| compound | symmetry | system | method | remark | result |
|---|---|---|---|---|---|
| LuNi4Sn | F-43m | - | r²SCAN+rVV10 | - | D(E) averaged from about 0.2 eV below to about 0.2 eV above E_F 0.791 states/eV per atom |
| SnGe | P3m1 | P = 4.5 GPa | LDA | - | D(E) averaged from about 0.2 eV below to about 0.2 eV above E_F 0.117 states/eV per atom |
| CuInSn | F-43m | - | LDA | - | D(E) averaged from about 0.2 eV below to about 0.2 eV above E_F 0.376 states/eV per atom; mean Fermi speed 11.68 10⁵ m/s |
| fluorite-type CoSi2 | Fm-3m | - | HLE17 | - | D(E) averaged from about 0.2 eV below to about 0.2 eV above E_F 0.338 states/eV per atom; mean Fermi speed 7.817 10⁵ m/s |
| FeSi2 | Fm-3m | +1% biaxial strain in the (111) plane | r2SCAN | - | D(E) averaged from about 0.2 eV below to about 0.2 eV above E_F 0.843 states/eV per atom; mean Fermi speed 4.202 10⁵ m/s; strain energy E_s 1.884 meV/atom; mean biaxial stress (tension positive) 2.328 GPa |
| Mg2SbN | R-3m | keeping the Mg2BiN lattice | HSE06 | - | D(E) averaged from about 0.2 eV below to about 0.2 eV above E_F 0.094 states/eV per atom |
| rock-salt ZrN | Fm-3m | +1.6% biaxial strain parallel to (110), zero out-of-plane strain | OFR2 | - | D(E) averaged from about 0.2 eV below to about 0.2 eV above E_F 0.343 states/eV per atom; mean Fermi speed 9.834 10⁵ m/s; strain energy E_s 10.80 meV/atom; mean biaxial stress (tension positive) 9.225 GPa |
| Ru2Cu3 | I4/mmm | - | PBEsol+SOC | - | D(E) averaged from about 0.2 eV below to about 0.2 eV above E_F 1.022 states/eV per atom |
| TaV2Ge6 | C222 | on the lattice of TaNb2Ge6 | HSE06 | - | D(E) averaged from about 0.2 eV below to about 0.2 eV above E_F 0.388 states/eV per atom |
| LaAuCuGa | R3m | on the lattice of LaNiCuGa | vdW-DF-cx | - | D(E) averaged from about 0.2 eV below to about 0.2 eV above E_F 0.659 states/eV per atom; mean Fermi speed 4.144 10⁵ m/s |
| TaNbTiSi6 | P2 | - | r2SCAN | - | D(E) averaged from about 0.2 eV below to about 0.2 eV above E_F 0.235 states/eV per atom |
| Ta2Ru2IrCo3 | C2/m | - | HSE06 | - | D(E) averaged from about 0.2 eV below to about 0.2 eV above E_F 0.532 states/eV per atom; Voigt–Reuss–Hill shear modulus 161.2 GPa; Young's modulus (Voigt–Reuss–Hill average) 409.5 GPa; ν_VRH 0.270; longitudinal wave speed c_L in a polycrystal 5.905 km s⁻¹; transverse acoustic velocity v_T in polycrystalline form 3.313 km s⁻¹ |
| PdPt5Ag2 | Immm | - | rMS-RPBEl | - | D(E) averaged from about 0.2 eV below to about 0.2 eV above E_F 0.939 states/eV per atom |
| Nb4VMo | P-3m1 | - | AM05 | - | D(E) averaged from about 0.2 eV below to about 0.2 eV above E_F 1.335 states/eV per atom |
| Ni4Au | R-3m | P = 8 GPa | HSEsol | doubtful: the cell isn't fully relaxed | D(E) averaged from about 0.2 eV below to about 0.2 eV above E_F 0.434 states/eV per atom; spin polarization around the Fermi energy -55.02 %; largest atomic spin magnetic moment 1.003 Bohr magnetons |
| Ga2B2N2SbAs | Cm | - | r²SCAN+SOC | - | D(E) averaged from about 0.2 eV below to about 0.2 eV above E_F 0.064 states/eV per atom |